DFT results

| Formula | Case | Functional | Remark | ⁷¹Ga quadrupolar coupling constant C_Q [MHz] | Asymmetry parameter of the nuclear quadrupole interaction |
|---|---|---|---|---|---|
| amorphous InGaZnO4 (cooled at 3 K/ps) | Ga atom (bonded to 4 O at 1.80 to 1.93 Å), defect-free, quenched sample 4 | r²SCAN | such values missed their lab check; a learned potential made the glass | -15.0 | 0.85 |